DFT results

cubic perovskite sodium magnesium trifluoride was studied in r2SCAN+rVV10, where its magnetic moment equals 0.00 μB per atom.
Hg(CN)2 in I-42d, no. 122 was studied in r2SCAN+rVV10, where its magnetic moment equals 0.00 μB per atom.
Ga2O3 in P21 was studied in DFT-r2SCAN, where its magnetic moment equals 0.00 μB per atom.
hafnyl fluoride (HfOF2) in P3_121, no. 152 was studied in DFT-r2SCAN, where its magnetic moment equals 0.00 μB per atom.
Within r2SCAN+rVV10, Ba3Ge2SiO9 in C2/c, no. 15 is found to have a magnetic moment of 0.00 μB per atom.
Within DFT-PBE, Ti2TcPd in Fm-3m, no. 225 is found to have a magnetic moment of 0.00 μB per atom.
Within DFT-r2SCAN, Li2PoO3 in C2/m is found to have a magnetic moment of 0.00 μB per atom.
Within r2SCAN+rVV10, Pd3AuTl2Se in R-3m, no. 166 is found to have a magnetic moment of 0.00 μB per atom.
Within r2SCAN+D4, VCO4 in C2/m is found to have a magnetic moment of 0.00 μB per atom.
LuNbN2 in P6_3/mmc, no. 194 was studied in r2SCAN+rVV10, where its magnetic moment equals 0.00 μB per atom.
Within DFT-r2SCAN, LiIr in Pm-3m, no. 221 is found to have a magnetic moment of 0.00 μB per atom.
Within DFT-r2SCAN, LuNiSi in Pnma is found to have a magnetic moment of 0.00 μB per atom.